{"compound": "AlH2(N(CH3)2)(ads) → AlH2(ads) + N(CH3)2(ads) on Al3Sc(111) (Al/Sc-terminated)", "method": "r²SCAN+rVV10//rev-vdW-DF2", "remark": "the same calculation in rev-vdW-DF2 missed its lab check", "activation energy from the adsorbed reactant [eV]": 0.72, "TS energy vs. gas-phase reactant [eV]": -1.46}
{"compound": "COH(ads) → CO(ads) + H(ads) on NiAl(110) with mixed Al/Ni termination", "method": "optB88-vdW//rev-vdW-DF2", "remark": "the same calculation in rev-vdW-DF2 missed its lab check", "activation energy from the adsorbed reactant [eV]": 0.98}
{"compound": "a-Ga-Zn-O (cation ratio Ga:Zn = 5:1)", "system": "Ga atom (bonded to 5 O at 1.87 to 2.11 Å), defect-free, quenched sample 2", "method": "r²SCAN with semicore states", "remark": "such values missed their lab check; a learned potential made the glass", "⁷¹Ga quadrupole coupling C_Q (eQV_zz/h) [MHz]": 12.1}
{"compound": "Cl-terminated Si(111) (one Cl per top-layer Si atom)", "system": "C atom (in C2H6Al; bonded to 3 H and Al; one of 2 alike) of reacted AlMe3 (split into C2H6AlCl (with Cl from the slab, with no bond to the surface) and CH3 (on Si)), coverage 0.87 per nm²", "method": "r²SCAN ΔSCF on r²SCAN+rVV10 geometries", "remark": "its lab check passed, but had no case like this; other products may be lower", "C 1s XPS binding energy referred to the vacuum level of the surface before adsorption and calibrated to a single measured peak [eV]": 288.69}